DFT results

PET-OMat-S (machine-learned potential) gives Pt2Ni3Co3 (R3m) a cell volume per atom of 12.3 Å^3/atom. r²SCAN gives Pd2NiLa3Mg3 (P-62m) a heat of formation of -0.51 eV per atom.